Task: estimate the MACE-MPA-0 (machine-learned potential) result for HfBaP2O8 in P-3m1, trigonal (+1.5% (0001) biaxial strain, out-of-plane dimension fixed).
Answer: energy difference ΔE with respect to the unstrained lattice 4.888 meV/atom and mean biaxial stress (tension positive) 3.238 GPa

Q: What does DFT (r2SCAN) give for Al2InN3 in Imm2, orthorhombic ((001) biaxial strain, ε = +1.2%)?
A: The energy difference ΔE with respect to the unstrained lattice is 2.437 meV/atom and the mean biaxial stress (tension positive) is 2.822 GPa.

Q: What does PET-OMAD-S (machine-learned potential) give for AlZnSc2 in P4/mmm, tetragonal ((110) biaxial strain, ε = +3%)?
A: The energy difference ΔE with respect to the unstrained lattice is 16.49 meV/atom and the mean biaxial stress (tension positive) is 4.505 GPa.

Task: estimate the optB88-vdW result for GaInSc2N4 in P3m1, trigonal ([0001] axis strained uniaxially by +1.6%).
Answer: energy difference ΔE with respect to the unstrained lattice 1.126 meV/atom and σ_uniaxial (tensile > 0) 1.785 GPa

Task: estimate the SevenNet-l3i5 (machine-learned potential) result for AgBC4N4 (silver tetracyanoborate) in P-43m, cubic ([001] axis strained uniaxially by -2%).
Answer: energy difference ΔE with respect to the unstrained lattice 0.211 meV/atom and σ_uniaxial (tensile > 0) -0.174 GPa

Q: What does DFT (PBEsol) give for Sn2Pb3S4Se in R3m, rhombohedral ((0001) biaxial strain, ε = -1.6%)?
A: The energy difference ΔE with respect to the unstrained lattice is 3.203 meV/atom and the mean biaxial stress (tension positive) is -1.248 GPa.

Task: estimate the PET-MAD-S 1.6 (machine-learned potential) result for AlPtTi in P63/mmc, hexagonal ([11-20] axis strained uniaxially by +2.4%).
Answer: energy difference ΔE with respect to the unstrained lattice 4.903 meV/atom and σ_uniaxial (tensile > 0) 4.156 GPa

Q: What does DFT (PBEsol) give for AlSc2F9 in P-3m1, trigonal ((0001) biaxial strain, ε = -0.8%)?
A: The energy difference ΔE with respect to the unstrained lattice is 0.671 meV/atom and the mean biaxial stress (tension positive) is -0.920 GPa.

Q: What does GFN1-xTB (tight binding) give for rock-salt silver monochloride ([111] axis strained uniaxially by -1.6%)?
A: The energy difference ΔE with respect to the unstrained lattice is 0.134 meV/atom and the σ_uniaxial (tensile > 0) is -0.123 GPa.

Task: estimate the DFT (PBEsol) result for Pb4S2SeTe in P4mm (+4.5% uniaxial strain along [100]).
Answer: energy difference ΔE with respect to the unstrained lattice 9.068 meV/atom and σ_uniaxial (tensile > 0) 2.260 GPa

Task: estimate the Stillinger-Weber (force field) result for ZnHg4Se2Te3 in Imm2, orthorhombic (+1.5% [001]/[010] shear strain).
Answer: energy difference ΔE with respect to the unstrained lattice 0.457 meV/atom and τ_shear 0.321 GPa

Q: What does GFN1-xTB (tight binding) give for AlP (aluminum monophosphide) in P42/mnm, tetragonal ((100) biaxial strain, ε = +3%)?
A: The energy difference ΔE with respect to the unstrained lattice is 13.05 meV/atom and the mean biaxial stress (tension positive) is 3.173 GPa.

Q: What does PET-OMat-S (machine-learned potential) give for AlPO4 in P21 (+2.4% biaxial strain in the (001) plane, other dimensions held)?
A: The energy difference ΔE with respect to the unstrained lattice is 1.170 meV/atom and the mean biaxial stress (tension positive) is 0.437 GPa.

Task: estimate the PET-OMat-S (machine-learned potential) result for MgMnC2O6 in R-3 (-1.5% biaxial strain in the (10-10) plane, other dimensions held).
Answer: energy difference ΔE with respect to the unstrained lattice 3.355 meV/atom and mean biaxial stress (tension positive) -3.684 GPa

Q: What does vdW-DF2 give for ZnBeTe2 in Pmn21, orthorhombic (+2.4% strain along [001], no Poisson relaxation)?
A: The energy difference ΔE with respect to the unstrained lattice is 3.165 meV/atom and the σ_uniaxial (tensile > 0) is 1.548 GPa.

Q: What does optPBE-vdW give for Pd3Na2O4 in Immm, orthorhombic (+2% strain along [001], no Poisson relaxation)?
A: The energy difference ΔE with respect to the unstrained lattice is 1.487 meV/atom and the σ_uniaxial (tensile > 0) is 2.144 GPa.

Q: What does MACE-MPA-0 (machine-learned potential) give for Co2GaGe in Fm-3m (+1.5% biaxial strain in the (001) plane)?
A: The energy difference ΔE with respect to the unstrained lattice is 2.680 meV/atom and the mean biaxial stress (tension positive) is 2.474 GPa.

Task: estimate the BEEF-vdW result for Sn2Si3Ge3 in Pm, monoclinic ([001] axis strained uniaxially by +2%).
Answer: energy difference ΔE with respect to the unstrained lattice 3.327 meV/atom and σ_uniaxial (tensile > 0) 2.156 GPa

Q: What does DFT-LDA give for Sr2TeI2 in P-3m1 (+2% biaxial strain in the (0001) plane)?
A: The energy difference ΔE with respect to the unstrained lattice is 3.087 meV/atom and the mean biaxial stress (tension positive) is 0.667 GPa.

Q: What does DFT-LDA give for Cs3PS3 in R3m, rhombohedral ([1-100] axis strained uniaxially by +1.5%)?
A: The energy difference ΔE with respect to the unstrained lattice is 0.367 meV/atom and the σ_uniaxial (tensile > 0) is 0.301 GPa.

Task: estimate the rigid-ion Morse (force field) result for K2NiF4-type calcium orthosilicate ([110] axis strained uniaxially by +1.6%).
Answer: energy difference ΔE with respect to the unstrained lattice 2.128 meV/atom and σ_uniaxial (tensile > 0) 3.761 GPa

Task: estimate the PET-MAD-S 1.6+D3(BJ) (machine-learned potential) result for Na3H2At in I4/mmm (-1% biaxial strain in the (001) plane).
Answer: energy difference ΔE with respect to the unstrained lattice 0.650 meV/atom and mean biaxial stress (tension positive) -0.525 GPa

Q: What does r²SCAN+SOC give for In2ZrF6 in C2/m (+2% uniaxial strain along [100], other dimensions held)?
A: The energy difference ΔE with respect to the unstrained lattice is 0.956 meV/atom and the σ_uniaxial (tensile > 0) is 0.769 GPa.

Q: What does DFT-LDA give for TaP (tantalum monophosphide) in I41md, tetragonal ([001] axis strained uniaxially by -3.6%)?
A: The energy difference ΔE with respect to the unstrained lattice is 16.04 meV/atom and the σ_uniaxial (tensile > 0) is -9.303 GPa.